First-principles data

With r2SCAN+rVV10, we obtain for the reaction O-AlMeCl* + H2O + H2O → O-AlCl(OH)* + CH4 + H2O (co-reactant's ligand exchange; following O-H* + AlMe2Cl → O-AlMeCl* + CH4; the grafted Al is bonded to one O and one OH of the surface) on hydroxylated α-cristobalite SiO₂(101) with 4.9 single silanols per nm² (slab model with a 1.63 nm² lateral cell) a lower bound on the TS imaginary frequency of 713 cm^-1.
With r2SCAN+rVV10, we obtain for the reaction O-H* + SiH2Cl2 → O-SiH2Cl* + HCl (first ligand exchange) on Si(100)-2×1 surface with one OH and one H per dimer and all OH groups aligned on one side of the row (simulation box cross-sectional area: 1.18 nm2) (remark: so low a frequency is only rough) a TS imaginary frequency (lower bound) of 42 cm^-1.